First-principles data

Within PBEsol on HSE06 geometries, Si on C's site next to interstitial F in 4H-SiC (P63mc) (4H polytype, charge 0, spin 1/2, on the hexagonal site of C, about Cs symmetry, nucleus: Si with 4 C at 1.88 to 1.89 Å, 4.84 Å from the atom with the most spin) (remark: this charge is never the stable one) is found to have an integrated spin magnetization in the atom's Voronoi volume of 0.018 electrons. Within DD-PBE0 on HSE06 geometries, a Zr–Cu defect pair (Zr_Hf–Cu_i) in monoclinic hafnia (No. 14) (charge +2, spin 1/2, about C1 symmetry, nucleus: Hf with 7 O at 2.04 to 2.23 Å and 1 Cu at 2.55 Å, 2.55 Å from the atom with the most spin, the lower in isotropic coupling's size of 2 such) is found to have an integrated spin magnetization in the atom's Voronoi volume of -0.005 electrons. Within r2SCAN on HSE06 geometries, a N–N defect pair (N_O–N_O) in monoclinic zirconium dioxide (charge +3, spin 1/2, on the O site with 3 Zr at a mean 2.09 Å and the O site with 3 Zr at a mean 2.09 Å, about C1 symmetry, nucleus: O with 4 Zr at 2.15 to 2.27 Å, 2.99 Å from the atom with the most spin) is found to have an integrated spin magnetization in the atom's Voronoi volume of 0.015 electrons.